Computed values

an adatom of Ni on free-standing monolayer WSe2 (2H) under 4% biaxial tension / HSE06 (remark: the same atoms are lower as another defect; such sites, shapes and spins missed their lab check) / Ni height above the top atomic layer in charge state 0 0.91 Å / Bader net charge on nickel in charge state 0 0.14 e